Calculated properties

thermal ALD of RuAl on Al/Ru-terminated RuAl(110) from Ru(acac)2(CO)2, then AlH(CH3)2, doses: 10 Pa for 2 s then 100 Pa for 10 s, with 5 s purges, acac: acetylacetonate; a mean-field microkinetic model on r2SCAN+rVV10//rev-vdW-DF2 (worse than guessing on published processes) (remark: this model missed its lab check; the model has no sink for the precursor's carbon, so any that stays limits growth; the slab's lower magnetic state isn't used; no growth of RuAl, with solid C favoured; that may be false, as this functional puts deposition too far uphill); net Al loading per cycle at T = 100 °C 0.00 atoms/nm²; net Ru loading per cycle at T = 100 °C 0.00 atoms/nm²
thermal ALD of Ni2Al3 on Al-terminated Ni2Al3(10-11) using Ni(EtCp)2 and Al(C2H5)3 dosed in that order, doses: 10 Pa for 2 s then 100 Pa for 10 s, with 5 s purges; a mean-field microkinetic model on optB88-vdW//rev-vdW-DF2 (worse than guessing on published processes) (remark: this model missed its lab check; the model has no sink for the precursor's carbon, so any that stays limits growth; the cycles deposit an excess of the co-reactant's metal, with solid C favoured; the co-reactant alone keeps depositing its own metal); net Al loading per cycle at T = 200 °C 2.4 atoms/nm²; net Ni loading per cycle at T = 200 °C 0.024 atoms/nm²
thermal ALD of CuAl on Al/Cu-terminated η2-CuAl(001) (axes b < c < a) from Cu(P(CH3)3)(acac), then Al(CH3)3, doses: 10 Pa for 2 s then 100 Pa for 10 s, with 5 s purges, acac: acetylacetonate; a mean-field microkinetic model on r2SCAN+rVV10//rev-vdW-DF2 (worse than guessing on published processes) (remark: this model missed its lab check; growth from the precursor alone may be false; the model has no sink for the precursor's carbon, so any that stays limits growth; saturation is unsure, as dense layers rebuild the surface; no growth of CuAl, with solid C favoured; that may be false, as this functional puts deposition too far uphill; the co-reactant alone keeps depositing its own metal; not yet steady); net Al loading per cycle at T = 300 °C 0.74 atoms/nm²; net Cu loading per cycle at T = 300 °C 0.090 atoms/nm²
thermal ALD of CuAl2 on Al/Cu-terminated θ-CuAl2(101) from Cu(dmap)2, then Al(CH3)3, doses: 10 Pa for 2 s then 100 Pa for 10 s, with 5 s purges, dmap: 1-dimethylamino-2-propoxide; a mean-field microkinetic model on optB88-vdW//rev-vdW-DF2 (worse than guessing on published processes) (remark: this model missed its lab check; the precursor already loosens a ligand as it lands; the model has no sink for the precursor's carbon, so any that stays limits growth; saturation is unsure, as dense layers rebuild the surface; growth, off the film's composition, with solid Al2O3 favoured; the co-reactant alone keeps depositing its own metal); net Al loading per cycle at T = 300 °C 0.11 atoms/nm²; net Cu loading per cycle at T = 300 °C 0.84 atoms/nm²
thermal ALD of ZrAl3 on Al-terminated D023-ZrAl3(110) from ZrBr4, then AlH3(N(CH3)3), doses: 10 Pa for 2 s then 100 Pa for 10 s, with 5 s purges; a mean-field microkinetic model on r2SCAN+rVV10//rev-vdW-DF2 (worse than guessing on published processes) (remark: this model missed its lab check; some by-products' volatility is assumed; the cycles deposit an excess of the co-reactant's metal; the co-reactant alone keeps depositing its own metal); net Al loading per cycle at T = 100 °C 690 atoms/nm²; net Zr loading per cycle at T = 100 °C 0.00 atoms/nm²
thermal ALD growth of Al3Sc on Al,Sc-terminated Al3Sc (111) with Sc(N(CH3)2)3 as the first reactant and AlH(CH3)2 as the second, doses: 10 Pa for 2 s then 100 Pa for 10 s, with 5 s purges; a mean-field microkinetic model on optB88-vdW//rev-vdW-DF2 (worse than guessing on published processes) (remark: this model missed its lab check; growth from the precursor alone may be false; the model has no sink for the precursor's carbon, so any that stays limits growth; saturation is unsure, as dense layers rebuild the surface; the cycles deposit an excess of the co-reactant's metal, with solid C favoured; the co-reactant alone keeps depositing its own metal; not yet steady); net Al loading per cycle at T = 400 °C 510 atoms/nm²; net Sc loading per cycle at T = 400 °C 0.00 atoms/nm²
thermal ALD cycle for NiAl on the Al-terminated (100) face of NiAl (first half-cycle Ni(C3H5)Cp, second half-cycle AlH(CH3)2), doses: 10 Pa for 2 s then 100 Pa for 10 s, with 5 s purges; a mean-field microkinetic model on optB88-vdW//rev-vdW-DF2 (worse than guessing on published processes) (remark: this model missed its lab check; growth from the precursor alone may be false; the precursor already loosens a ligand as it lands; the model has no sink for the precursor's carbon, so any that stays limits growth; saturation is unsure, as dense layers rebuild the surface; growth, off the film's composition, with solid Al4C3 favoured; the co-reactant alone keeps depositing its own metal); net Al loading per cycle at T = 100 °C 13 atoms/nm²; net Ni loading per cycle at T = 100 °C 1.5 atoms/nm²
thermal ALD of Al3Ti on Al-terminated Al3Ti(110) from TiCl4, then Al(CH3)3, doses: 10 Pa for 2 s then 100 Pa for 10 s, with 5 s purges; a mean-field microkinetic model on RPBE//rev-vdW-DF2 (worse than guessing on published processes) (remark: this model missed its lab check; saturation is unsure, as dense layers rebuild the surface; etching, with solid TiC favoured; that may be false, as this functional puts deposition too far uphill; the amount may depend on the film's assumed reach; etching may be this functional's error); net Al loading per cycle at T = 200 °C -7.5 atoms/nm²; net Ti loading per cycle at T = 200 °C -2.5 atoms/nm²